## amorphous InGaZnO₄ cooled from the melt at 3 K/ps, Ga atom (bonded to 4 O; to 5 O without the defect; 2.13 Å from the defect) at an O vacancy holding one H (charge +1; as H on metal; the missing O was bonded to 2 Ga and 1 Zn; nearest metals Ga at 1.7 Å, Zn at 1.8 Å, Ga at 2.1 Å, Zn at 3.6 Å and In at 3.6 Å)
LAK on r2SCAN geometries results
remark: such values missed their lab check; a learned potential made the glass; includes a lasting rearrangement of the glass
C_Q(⁷¹Ga): -21.7 MHz

## amorphous Ga2O3, Ga atom (bonded to 4 O and 1 H; to 5 O without the defect; 1.85 Å from the defect) at an O vacancy holding one H (charge +1; as H on metal; the missing O was bonded to 3 Ga; nearest metals Ga at 1.8 Å, Ga at 1.8 Å, Ga at 2.6 Å, Ga at 3.1 Å and Ga at 3.4 Å)
LAK on r2SCAN geometries results
remark: such values missed their lab check; a learned potential made the glass
C_Q(⁷¹Ga): -13.8 MHz